According to r2SCAN molecular dynamics, the recoil ejection of HfF from the surface of a-HfO$_2$ carrying 6.7 OH nm⁻², 1.7 nm⁻² of which were then replaced by F (recoil group: whole HfF, direction: outward normal, Hf-O bonds to surface: 5, depth of group's Hf below highest atom: 3.22 Å, cell: 1.19 nm², temperature: 0 K) (remark: not checked against measurements; a learned potential made the glass) has an outward E$_{kin}$ of HfFO(OH) after escape (estimate for 27.98 eV recoil) of 10.73 eV.